DFT results

1. KNa3N4Cl2 (Cm): LDA density of states N(E) averaged over approximately EF ± 0.4 eV 0.397 states/eV per atom, formation energy referenced to the C2/m phases of K2N2Cl and Na2N2Cl 11.05 meV/atom
2. LiIr2Ge2 (No. 139): MACE-MPA-0 (machine-learned potential) E_form -0.35 eV/atom
3. TaTi3Si8 (C222): SCAN (remark: doubtful: it includes the strain energy of another functional's geometry) formation energy referenced to the Fddd phases of TiSi2 and TaSi2 -16.72 meV/atom
4. indium monoselenide (No. 139): r²SCAN+D4 cell volume per atom 24.7 Å³/atom
5. barium hexafluorozirconate (No. 67), +1.5% biaxial strain in the (001) plane: evGW@r²SCAN calculated bandgap energy 11.88 eV
6. RuPt2AuAl2 (No. 115): PBEsol electron-phonon resistivity at 300 K 31.2 μΩ-cm
7. ScInAlN3 (No. 156), -2.25% uniaxial strain along [1-100]: HSE12 calculated bandgap energy 3.18 eV
8. Sr4GeTeI2 (P2/m): AM05 E_form -1.29 eV/atom
9. In2B2P3Sb (No. 160): r²SCAN density of states N(E) averaged over approximately EF ± 0.2 eV 0.025 states/eV per atom
10. NaLiSrBr4 (No. 8): r²SCAN density ρ 3.296 g cm⁻³, mean nearest-neighbour (NN) spacing 2.715 Å, lattice constant a 15.18 Å, lattice constant b 4.496 Å, unit-cell parameter c 6.880 Å, lattice parameter β (conventional cell) 110.3 °
11. CuMo5 (No. 65): EAM (force field) cell volume per atom 15.3 Å³/atom
12. silicon dioxide (No. 5): HSE06 minimum first-shell coordination distance d_min of Si 1.607 Å, longest center-to-vertex distance in the Si coordination polyhedron 1.610 Å